Crystal	Space group	Case	Functional	Density of states within about 0.4 eV of the Fermi level [states/eV per atom]	Spin polarisation near the Fermi level [%]	Net spin moment of the cell [μB]	Largest spin moment on one atom [μB]
cubic Fe₃SnC	Pm3̄m, cubic	point defect Pb(Sn), 1 of 8 replaced	AM05	1.143	-35.72	37.3	1.665